DFT results

According to HSE03, the (10-10) facet of LaScNi2Sn2 (No. 164) (7.6 Å thick) has a mean density of states in a window of roughly ±0.2 eV centred on E_F of 0.645 states/eV per atom.